{"compound": "orthorhombic ZnGeN2", "space_group": "Pna21", "system": "+3% shear strain between [001] and [010]", "method": "PBEsol", "hole effective mass mh* harmonically averaged over directions [m_e]": 0.479, "strain energy [meV/atom]": 2.790, "stress in shear [GPa]": 2.626}
{"compound": "FeTaO4", "space_group": "F222", "method": "PBE", "remark": "doubtful", "hole effective mass mh* harmonically averaged over directions [m_e]": 1.365}
{"compound": "Ag3AsS3 (silver orthothioarsenite)", "space_group": "R3c", "system": "-3% uniaxial strain parallel to [0001]", "method": "PBEsol", "hole effective mass mh* harmonically averaged over directions [m_e]": 0.459, "strain energy [meV/atom]": 0.791, "σ (uniaxial, tension positive) [GPa]": -0.416}
{"compound": "BaCaHf2O6", "space_group": "P4/mmm", "system": "at a pressure of 10 GPa", "method": "rSCAN", "remark": "doubtful", "hole effective mass mh* harmonically averaged over directions [m_e]": 1.240}
{"compound": "LaBiAl2O6", "space_group": "R32", "method": "LAK", "hole effective mass mh* harmonically averaged over directions [m_e]": 1.931}
{"compound": "GeSi7C8", "space_group": "Pm", "method": "GFN1-xTB (tight binding)", "hole effective mass mh* harmonically averaged over directions [m_e]": 1.004}
{"compound": "KHF2 (potassium hydrogen fluoride)", "space_group": "I4/mcm", "system": "uniaxial [100] strain of +1.5%, laterally clamped", "method": "LDA", "remark": "doubtful", "hole effective mass mh* harmonically averaged over directions [m_e]": 4.482}
{"compound": "Cd2SnO4 (cadmium orthostannate)", "space_group": "Imma", "system": "in the unit cell of Zn2SnO4", "method": "r²SCAN", "remark": "doubtful", "hole effective mass mh* harmonically averaged over directions [m_e]": 1.570}